First-principles data

W3V2Nb3 (Immm, no. 71) | PET-MAD-S 1.6 (machine-learned potential) | E_f -0.02 eV per atom
TiFeSi (P63/mmc) | RPA@r²SCAN (remark: doubtful: it includes the strain energy of another functional's geometry) | E_f -0.45 eV per atom
AlZnCuSc (F-43m, no. 216) | LDA | E_f -0.43 eV per atom
TaPd9Ga2 (I4/mmm), I4/mmm order with 67% unlike pairs | PBEsol | E_f -0.52 eV per atom
Ag3Ti2 (I4/mmm, no. 139) | rMS-RPBEl (remark: doubtful: it includes the strain energy of another functional's geometry) | E_f 0.00 eV per atom
HgSnPb2Se4 (P2/m, no. 10) | MS2 (remark: doubtful: it includes the strain energy of another functional's geometry) | E_f -0.36 eV per atom
TiZrHfCo6Si6 (Fmm2, no. 42) | HSE06 | E_f -0.58 eV per atom
PtZr2S2Se4 (P3m1, no. 156) | rev-vdW-DF2 (remark: doubtful: it includes the strain energy of another functional's geometry) | E_f -1.14 eV per atom
Pt6MnTiSc4 (P-3m1, no. 164) | PBEsol | E_f -0.98 eV per atom
Al2PdRhFe2Ti2 (P-4m2, no. 115) | PBEsol | E_f -0.68 eV per atom
IrZnF6 (R-3, no. 148) | LDA | E_f -2.16 eV per atom
Ta2Zr2Ge3 (C2/m, no. 12) | LDA (remark: doubtful: it includes the strain energy of another functional's geometry) | E_f -0.44 eV per atom
Ta2Nb2GeP7 (P1) | SCAN (remark: doubtful: it includes the strain energy of another functional's geometry) | E_f -0.62 eV per atom
GaFe7 (I4/mmm, no. 139) | MACE-MPA-0 (machine-learned potential) | E_f -0.05 eV per atom
Fe3Ge (Fm-3m, no. 225) | r2SCAN (remark: doubtful) | E_f -0.03 eV per atom
ordered Zr2CTe0.5Se0.5 (P-6m2, no. 187) | N12 | E_f -1.10 eV per atom
Tl2HCl (P4/mmm, no. 123) | PET-OMAD-S (machine-learned potential) | E_f -0.16 eV per atom
HgAuSc (P4/mmm, no. 123) | PET-OMAD-S (machine-learned potential) | E_f -0.62 eV per atom
AuZnInSe3 (Cm), P1 order with 57% unlike pairs | PET-OMAD-S (machine-learned potential) | E_f -0.38 eV per atom
VRu3 (Pm-3m) | HSE06 | E_f -0.11 eV per atom
Co2IrNi (P4/mmm) | SOGGA11 | E_f 0.01 eV per atom
Zn4HfGeO8 (C2/m) | HSE06 | E_f -2.01 eV per atom
SrBi2S4 (R3m) | r²SCAN+D3(BJ) | E_f -0.84 eV per atom
Mn3GeSn2 (P6/mmm, no. 191), magnetic ordering: ferromagnetic | RPA@PBEsol (remark: doubtful: it includes the strain energy of another functional's geometry) | E_f -0.08 eV per atom